First-principles data

[r2SCAN] Ga+P co-substituted Hf₀.₅Zr₀.₅O₂ with the tetragonal P42/nmc structure (cation-site fractions: 9.38% Ga, 9.38% P), no applied stress, one SQS realization with cell contents Hf₁₃Zr₁₃Ga₃P₃O₆₄ (remark: the same calculation in r2SCAN+rVV10 missed its lab check; the tetragonal cell is distorted, and is tetragonal only on average): energy relative to the monoclinic phase = -9.4 meV per formula unit
[RPBE//rev-vdW-DF2] reaction Al(iPr-amd)I2* → Al(iPr-amd)I* + I* on Al/Cu-terminated θ-CuAl2(101), iPr-amd: N,N'-diisopropylacetamidinate (remark: the reactant is unbound in this method, so this means little; the top lies below the separated reactants or products): activation barrier from the adsorbed reactant = -0.10 eV
[LAK on r²SCAN geometries] amorphous Ga-Zn-O with Ga:Zn = 1:2, O atom (bonded to 1 Ga and 3 Zn at 1.81 to 2.10 Å), defect-free quenched configuration #3 (remark: such values missed their lab check; a learned potential made the glass): quadrupole coupling C_Q of ¹⁷O = 3.12 MHz
[r2SCAN] monoclinic zirconia, selenium-on-oxygen substitution, on O bonded to 3 Zr at 2.09 Å on average, magnetization 0 μB per cell at charge +2 and 1 μB per cell at charge +1, not the lowest-energy form at charge +2 (remark: it has rearranged away from the named sites; one charge is never the lowest (negative U); from an extrapolated curve; such barriers missed their lab check, and real ones can be far lower): classical capture barrier from the configuration-coordinate curves (electron capture at charge +2) = 0.05 eV
[ωB97M-V/C-PCM//B3LYP-D4] H₃PO₄-assisted hydrolysis of the Si-O bond in the SiH(CH₃)₂-OSiH₃ cluster model of a silylated oxide or low-k film, in aqueous solution, explicit solvation by 3 further H2O, 1 mol dm⁻³ etchant, by an associative mechanism (remark: this method missed its lab check): Gibbs energy of the reactant complex relative to the separated reactants (25 °C) = 26.7 kJ/mol, Gibbs energy of the first transition state relative to the separated reactants (Si-O forms and 2 H transfers, 25 °C) = 106.5 kJ/mol, Gibbs energy of the intermediate relative to the separated reactants (adduct, 25 °C) = 102.4 kJ/mol, Gibbs energy of the product complex relative to the separated reactants (25 °C) = 38.2 kJ/mol
[HSE06 on r²SCAN geometries] amorphous indium gallium zinc oxide with an atomic ratio of In:Ga:Zn = 4:1:1, O atom (bonded to 4 In; 2.70 Å from the defect) at an O vacancy (charge 0; the missing O was bonded to 4 In; nearest metals In at 1.8 Å, In at 2.1 Å, In at 2.2 Å, In at 2.8 Å and In at 3.5 Å) (remark: such values missed their lab check; a learned potential made the glass; includes a lasting rearrangement of the glass): quadrupole coupling C_Q of ¹⁷O = -2.03 MHz
[ωB97M-V/SMD//B3LYP-D4] aqueous cleavage of the Si-N bond of SiCl(OH)2-NHSiH3 (a cluster model of nitride with leftover Cl) by F⁻ with NH4⁺, 3 additional explicit water molecules, 1 M preassociated etchant, associative pathway (remark: this method missed its lab check): Gibbs energy of the reactant complex relative to the separated reactants (25 °C) = 8.2 kJ/mol, Gibbs energy of the first transition state relative to the separated reactants (Si-F forms, 25 °C) = 28.0 kJ/mol, Gibbs energy of the first intermediate relative to the separated reactants (adduct, 25 °C) = -13.5 kJ/mol, Gibbs energy of the second transition state relative to the separated reactants (H transfer, 25 °C) = 52.6 kJ/mol, Gibbs energy of the second intermediate relative to the separated reactants (adduct, 25 °C) = 10.6 kJ/mol, Gibbs energy of the third transition state relative to the separated reactants (H transfer, 25 °C) = 17.1 kJ/mol
[ωB97M-V/SMD//B3LYP-D4] water-induced Mo–O bond scission in aqueous MoO₂(OH)-OMoO₂OH (a molecular model of MoO₃), no explicit water beyond the model, etchant concentration 1 mol·L⁻¹, hydrolysis mechanism (remark: this method missed its lab check; includes the metal's uptake of water; the metal may hold too few waters; forms with a further bridge, which can be much lower, were left out): electronic energy of the reactant complex relative to the separated reactants = -26.8 kJ/mol, electronic energy of the transition state relative to the separated reactants (Mo-O breaks) = -0.3 kJ/mol, electronic energy of the product complex relative to the separated reactants = -10.5 kJ/mol
[LDA on r²SCAN+rVV10 geometries] a shorted capacitor of polar (Pca21) HfO2 (001) between Mo(110) electrodes, 8 cation planes thick, bcc Mo strained to fit the film, abrupt single-domain model, polarization counted from cubic fluorite, with 1/2 O added and 1/2 H added for each outermost cation at its top interface (remark: not checked against measurements; such voltages were far off in lab checks, mostly with the wrong sign): built-in voltage (top electron barrier minus bottom, at zero displacement field) = -0.25 V
[HISS] cassiterite (tin dioxide), copper-on-tin substitution, net magnetization 4 μB (q = +1), 3 μB (q = 0), metastable geometry for q = 0 (remark: the spin is unsure; a real capture probably passes through an excited state; such barriers missed their lab check, and real ones can be far lower): Marcus capture barrier (electron capture at charge +1) = 0.68 eV, classical capture barrier from the configuration-coordinate curves (hole capture at charge 0) = 0.00 eV, Marcus capture barrier (hole capture at charge 0) = 0.00 eV
[a collision-limit estimate on ωB97M-V//PBE0-D3(BJ)] the gas-phase reaction Cr(CO)5(NCMe) → Cr(CO)5 + MeCN, NCMe: acetonitrile (remark: not checked against measurements): log10 of an upper bound on the high-pressure rate constant in s⁻¹ (200 °C) = 5.0, log10 of an upper bound on the high-pressure rate constant in s⁻¹ (300 °C) = 7.3, log10 of an upper bound on the high-pressure rate constant in s⁻¹ (400 °C) = 8.8
[optB88-vdW//rev-vdW-DF2] N₂* → 2 N* on the Al-terminated (100) surface of NiAl (remark: not checked against measurements): reaction energy (each species adsorbed separately) = -2.07 eV
[r²SCAN+rVV10] a free-standing (0001) film of 6 cation layers cut from wurtzite (P63mc) ZnO, 2×2 cell, with 1 × (OH⁻ added on the positive face and H⁺ added on the negative face) per 36 Å² cell (remark: not checked against measurements; unsure, as the film's gap is nearly or fully closed in r2SCAN+rVV10; sensitive to the arrangement of H): vacuum level at the polarization's positive face minus that at its negative face = -3.75 eV
[r2SCAN] amorphous indium gallium zinc oxide with an atomic ratio of In:Ga:Zn = 5:1:6, O atom (bonded to 2 In and 2 Ga; 3.59 Å from the defect) at interstitial H (charge -1; as a hydroxyl; nearest metals In at 2.7 Å, Zn at 2.7 Å, Ga at 2.8 Å, Zn at 2.8 Å and Zn at 3.3 Å) (remark: not checked against measurements; a learned potential made the glass; it may ionize in a larger cell; metals trap two of the electrons, and in HSE06 such forms are almost never as stable as charge +1; without the cell's charged background, about 0.2 eV higher per unit of positive charge; with the core hole its sign may differ): initial-state O 1s binding-energy shift (relative to its element's mean in the defect-free film) = 0.59 eV, initial-state O 1s binding-energy shift (relative to the same atom without the defect) = -0.34 eV
[optB88-vdW//rev-vdW-DF2] TaF₅ adsorbed on I-precovered (6.5 nm⁻²) Si-terminated TaSi₂(101̄2), lateral cell area: 1.53 nm² (remark: the same calculation in rev-vdW-DF2 missed its lab check on clean surfaces; the surface itself rearranges; an adsorbed state may be short-lived; the search may have missed a lower arrangement of the layer): adsorption energy (negative if bound) = -0.60 eV
[r²SCAN on r²SCAN+rVV10 geometries] bare (111)-oriented copper surface, C atom (bonded to 3 H and N; one of 8 alike) of intact adsorbed Sn(NMe2)4, surface coverage 0.67 nm⁻² (remark: partly dissociated, with a bond stretched by over 18%; at best metastable, as a reacted form is lower; a charge-transfer final state, so the main line may lie higher): Bader charge of C (with the core hole, counting its charge) = -0.76 e, adsorbate's gain of Bader electrons with the core hole (which overstates the charge transfer) = 0.61
[RPBE on r²SCAN geometries] tantalum nitride (P6̄2m), lanthanum diffusion via vacancies, substituting for Ta, as a complex with a vacant Ta site (remark: not checked against measurements; a structure wasn't relaxed in its final electronic state; activation energies built on it missed their lab check): migration barrier (along [001]) = 4.68 eV, upper bound on the migration barrier (in all three dimensions) = 4.81 eV, top of the highest hop in which the guest moves (above the lowest guest-vacancy pair) = 4.43 eV
[PBE0-D3(BJ) on r²SCAN+rVV10 geometries] amorphous SiOC (9 at.% C, no H, modeled as Si₄₂C₁₀O₆₄), reaction Si-O + HBr → Si-Br + H-O of one molecule with one Si-O bond, one bond selected for low ETS, r = 1.65 Å, θ(Si–O–Si) = 92°, nearest neighbors of attacked Si: 3 O and 1 C, of leaving O: 2 Si (remark: the glass is a bond-switching model; the highest of 2 saddles): calculated gap of the cell at Γ (at the transition state) = 5.44 eV
[r²SCAN + T-matrix and Boltzmann transport] β-silicon nitride, sodium at an interstitial site, defects of charge +1 at 1×10²⁰ cm⁻³, no scattering by free electrons or holes, mean over crystal directions (remark: this method missed its lab check on dopants that give free carriers; the defect's scattering is probably a little low; this method makes the pure crystal's conductivity far too high; a defect's relative effect may be much too large; rough, as an atom is too loosely held to be harmonic): reduction of the lattice thermal conductivity at 300 K = 27 %
[rev-vdW-DF2//r²SCAN+rVV10] mono-H-terminated Si(100)-(2×1) (one H bonded to each dimer atom), etch step (*Si)Si(OH)3 + H2O(g) + H2O(g) → *SiH + H2O(g) + Si(OH)4(g) (H2O breaking the last Si-Si back bond, with a second H2O as the proton's relay; once the site has reacted with 2 H2O), A = 1.18 nm² per surface cell (remark: r2SCAN+rVV10 missed its lab check on barriers; a higher saddle may lie on the way; the saddle may be that of another motion): activation barrier (from the adsorbed state) = 1.22 eV, transition-state energy (relative to the separated reactants) = 0.24 eV, reverse barrier (from the adsorbed products) = 1.93 eV
[harmonic transition-state theory on RPBE//rev-vdW-DF2] reaction AlH3(N(CH3)3)* → AlH2(N(CH3)3)* + H* on Al-terminated γ-TiAl(110) precovered with 8.8 Cl per nm², lateral cell area: 1.37 nm² (remark: the surface itself rearranges; the layer rearranges into a lower form than its reference; an adsorbed state may be short-lived; it may split as it lands; the layer has a lower arrangement that the search missed; counts from the reactant's rearranged layer; the search may have missed a lower arrangement of the layer; may include a further rebuilding of the surface; the layer is metastable; no saddle, as the path falls straight to the products; may be too fast, as any rise to the separated fragments isn't counted): log10 of the forward rate constant in s⁻¹ (200 °C) = 5.9, log10 of the forward rate constant in s⁻¹ (300 °C) = 7.0, log10 of the forward rate constant in s⁻¹ (400 °C) = 7.7
[r²SCAN+rVV10] fluorinated β-Ga₂O₃ (010) surface in reconstructed form, terminal and bridging F present, with 2.2 O per nm² replaced by 2 F each, A = 1.37 nm² per surface cell (remark: a rebuilt layer, which a real surface needn't reach): number of broken back bonds in the cell = 22
[HSE06 ΔSCF on r²SCAN geometries] gallium arsenide, complex of an arsenic antisite on the gallium site and a tellurium-on-arsenic substitution, charge +1, atom: As with 3 As at 2.46 Å and 3 Ga at 3.08 Å, part of the defect (remark: such values missed their lab check; one k-point can split like atoms by about 0.3 eV): core-level As 3d binding-energy shift (relative to the perfect crystal) = 1.13 eV
[TASK] O_i near the a-HfO₂/a-InGaZnO₄ interface, 4.5 Å from interface 2 in a-InGaZnO₄, bonded to 2 O for q = +2 and to 1 In + 2 Zn for q = -2 (remark: one site in one model; not converged with the cell's size; its depth differs with its charge; the same calculation in HSE06 missed its lab check): effective correlation energy U (charge 0) = 0.14 eV